Simulation summary

formula	case	functional	remark	ΔΦ$_B$ for electrons (P away from electrode − P toward electrode) [eV]	Φ$_n$(P away from electrode) − Φ$_n$(P toward electrode), scaled to a thick film [eV]	λ$_{eff}$ [Å]
a shorted capacitor of wurtzite Al0.67Sc0.33N (0001) between TiN(001) electrodes	8 cation planes thick, ordered alloy with zigzag chains of the rarer cation, rock-salt TiN strained to fit the film, abrupt single-domain model	r2SCAN+rVV10	this method missed its lab check; the electrode is strained by up to 5.6%; a band edge is near the Fermi level in r2SCAN+rVV10, so carriers may spill into the film; includes any change in the interface's bonding	1.04	1.16	0.048